Calculated properties

gaseous Zr(OMe)4(CO)⁻, doublet, anion of: carbonyltetramethoxozirconium
functional: ωB97X-D3(BJ)
Hirshfeld spin on the bound CO: 0.71